DFT results

CsGeO6I (space group P312) | PBEsol+D3 (remark: doubtful) | directional harmonic mean hole mass ⟨1/mh*⟩⁻¹ 2.851 m0
ordered W0.75Mo0.25SeTe (space group Pmm2) | r²SCAN+rVV10 | lowest optical phonon frequency at Γ (imaginary shown as negative) 20.72 cm⁻¹